DFT results

Compound  Symmetry  Case  Functional  Remark  Result
Pd5CdSe  P4/mmm  r2SCAN-relaxed structure  PBEsol + Boltzmann transport with a constant mean free path  the same calculation in r2SCAN missed its lab check  apparent carrier density from the size of the mean Hall coefficient at 295 K 4.77 ×10²² cm⁻³; Hall mobility at 295 K per nm of mean free path 0.511 cm²/(V s)
exchange equilibrium [PtCl(OH)5]^2- + Cl^- + H^+ <=> [PtCl2(OH)4]^2- + H2O in aqueous medium  -  -  r2SCAN-D4/SMD//B3LYP-D4 with 12 explicit outer waters  not checked against measurements, and ωB97M-V/SMD's mean absolute error on binding constants is 1.8 log units  log10 of the equilibrium constant at 25 °C 3.6
HfO2 (polar orthorhombic, Pca2_1) co-doped with Y on 3.12% and Sc on 3.12% of cation sites, with charge-compensating vacancies on 1.56% of the O sublattice  -  zero stress, one Hf30YScO63 SQS supercell, coherent switching, oxygen moving across the cation planes, Pbcm pathway  DFT-PBEsol  not checked against measurements  switching barrier 165.8 meV per formula unit; energy of the reversed state relative to the start, with the dopants left in place 2.8 meV per formula unit; spontaneous polarization (half the charge switched along c) 67.1 μC/cm²
gas-phase reaction SiBr4 + H2S → SiBr3(SH) + HBr  -  -  CCSD(T)//PBE0-D3(BJ)  not checked against measurements  reaction enthalpy at 298 K 25.7 kJ/mol
amorphous multicomponent oxide with In, Ga and Zn cations in a mole ratio of 1:1:2  -  O atom (bonded to 1 In and 3 Zn at 1.87 to 2.26 Å), quenched sample no. 1, free of defects  LAK on r2SCAN geometries  such values missed their lab check; a learned potential made the glass  quadrupole coupling C_Q of ¹⁷O 1.41 MHz
TiCl4 adsorbed on amorphous Al2O3 with 7.2 F per nm²  -  coverage 0.90 per nm², intact  HSE06-D3//r2SCAN+rVV10  not checked against measurements; partly dissociated, with a bond stretched by over 18%; one small patch, and a learned potential made the glass; the surface is metastable, as it has a lower form; a bond of the surface opens  adsorption energy (negative if bound) -1.87 eV
otherwise H-passivated Si(001)-(2×1) surface  -  band of the Si-H stretch of SiH bonded to three Si (one mode per cell) at the reacting site after the step Si2H6(g) → Si2H5* + H* (at the two atoms of one dimer (bare Si and bare Si)), 2.4 nm² surface cell  rev-vdW-DF2  the product may have lower forms  harmonic wavenumber 2077 cm-1
wurtzite GaN with Mg on 25% of the cation sites and Ge on 25% of the cation sites  -  stress-free, one quasi-random Ga24Mg12Ge12N48 cell, single domain  DFT-r2SCAN  not checked against measurements  piezoelectric constant e33 0.89 C/m²; piezoelectric constant e31 -0.41 C/m²; piezoelectric constant e15 -0.27 C/m²; piezoelectric constant e31,f of a clamped film -0.65 C/m²
bare amorphous InGaZnO4  -  C atom (in C2H6Ga; bonded to 3 H and Ga; C-Ga 1.97 Å) of reacted GaMe3 (split into C2H6Ga (on O) and CH3 (on Ga)), coverage 0.86 per nm²  PBEsol ΔSCF on r2SCAN+rVV10 geometries  its lab check passed, but had no case like this; one small patch, and a learned potential made the glass; other products may be lower  core-level C 1s binding energy (from the vacuum level of the adsorbate-free surface, calibrated to one measured line) 289.86 eV
OH⁻ formation from MoF4(OH) by gas-phase DEA with loss of neutral MoF4  -  -  CCSD(T)//ωB97X-D3(BJ)  not checked against measurements; some of this molecule's thresholds have a large triples correction  thermochemical threshold energy at 0 K 1.63 eV
Ge-Si bond oxidation in SiGe (modeled as a GeH2(OH)-SiH3 cluster) by peracetic acid (PAA) in aqueous solution  -  stepwise oxidation mechanism, 3 additional explicit waters, etchant concentration 1 mol/L  PBE0-D3(BJ)/SMD//B3LYP-D4  this method missed its lab check; ωB97M-V's barriers for Ge and SiGe are far above those from measured etch rates  Gibbs energy barrier at 25 °C (largest rise from the reactants or any minimum reached first) 73.5 kJ/mol; log10 of the Eyring rate per bond in s⁻¹ (25 °C, 1 mol/L of etchant) -0.1
reaction of adsorbed AlH3Cl with adsorbed RuCl3 to form adsorbed RuHCl3 and AlH2Cl on Ru(0001)  -  -  harmonic transition-state theory on optB88-vdW//rev-vdW-DF2  the same calculation in rev-vdW-DF2 missed its lab check on barriers; only an estimate, as no saddle converged  log10 of the forward rate constant in s⁻¹ (200 °C, per site at unit coverages) 6.0; log10 of the forward rate constant in s⁻¹ (300 °C, per site at unit coverages) 7.1; log10 of the forward rate constant in s⁻¹ (400 °C, per site at unit coverages) 7.8; log10 of the backward rate constant in s⁻¹ (300 °C, per site at unit coverages) 6.3
clean Co(0001) vs. amorphous SiO2 with 4.1 OH/nm²  -  initial uptake of tricarbonyl(trimethylenemethane)ruthenium after the inhibitor ethanol (100 Pa; a layer with a one-molecule gap in each cell wherever it stays), p_precursor = 10 Pa  transition-state theory on optB88-vdW//r2SCAN+rVV10 (no better than guessing on published processes)  r2SCAN+rVV10 missed its lab check on sticking probabilities; first steps on ideal surfaces, not a film's selectivity; one patch of a glass that a learned potential made; the limits are for a further step that takes 1 s or no time; the reference surface relaxed to a lower form; the slab has a lower form; this approach missed its lab check on selectivity; uptake on Co(0001) is rough  lower limit of log10 of the uptake rate on Co(0001) over that on SiO2 (250 °C) -5.0; lower limit of log10 of the uptake rate on Co(0001) over that on SiO2 (350 °C) -4.2; upper limit of log10 of the uptake rate on Co(0001) over that on SiO2 (250 °C) -2.8; upper limit of log10 of the uptake rate on Co(0001) over that on SiO2 (350 °C) -0.3
amorphous In-Ga oxide (In:Ga = 3:1)  -  O atom (bonded to 1 In and 2 Ga; 3.13 Å from the defect) at an O vacancy (charge +2; the missing O was bonded to 2 In and 1 Ga; nearest metals In at 2.5 Å, In at 2.6 Å, Ga at 2.9 Å, Ga at 3.1 Å and In at 3.5 Å)  LAK on r2SCAN geometries  such values missed their lab check; a learned potential made the glass  quadrupole coupling C_Q of ¹⁷O 4.66 MHz
SrSnO3 with the perovskite structure  -  Pnma phase, (001) film biaxially strained by 0%  DFT (LDA)  not checked against measurements  theoretical band gap 2.26 eV
slab model of the orthorhombic Pbcn ZrO2 (100) surface (free-standing, 6 cation layers)  -  hkl for a 5.0 × 5.6 × 5.2 Å cell, ε_biax = +3%, bare  r2SCAN+rVV10  not checked against measurements; the Pbcn crystal isn't quite a minimum  mean bond length of O bound to 2 cations (at the surface) 1.97 Å; mean Bader charge of O bound to 2 cations (at the surface) -1.23 e; mean bond length of O bound to 3 cations (at the surface) 2.10 Å; mean Bader charge of O bound to 3 cations (at the surface) -1.32 e